Simulation summary

1. PoO2 in Fm-3m, #225: r2SCAN, of the electrons alone, at long wavelengths index of refraction 2.730, birefringence 0.000
2. Sm5Pt2Te2 in Cmce, #64: r2SCAN phonon mean-free-path at a normalised accumulated thermal conductivity of 0.5 at room temperature (Peierls–Boltzmann equation, r²SCAN) 11.2 nm, Γ_4ph/Γ_total of heat-carrying phonons at room temperature (r2SCAN, BTE) 10.3 %, relative increase in r²SCAN κ_lat at room temperature on removing phonon-isotope scattering 0.44 %
3. stannite Cu2MgSnSe4: HSE06 calculated minimum direct energy gap 0.98 eV
4. Bi2Ge2S5 in Pnma, #62: r2SCAN+rVV10, averaged at 300 K mean hole effective mass m_h* 1.04 m0